DFT results

- SnO2 in P42/mnm, rutile-type structure, in tension along [100], other stresses relaxed: r2SCAN meta-GGA elastic modulus E in the small-strain limit 125 GPa